Computed values

Task: estimate the r2SCAN meta-GGA result for Pb(OH)I (Pnma).
Answer: nearest-neighbour bond length d(O–H) 0.97 Å, nearest-neighbour bond length d(Pb–O) 2.38 Å and nearest-neighbour bond length d(H–I) 3.06 Å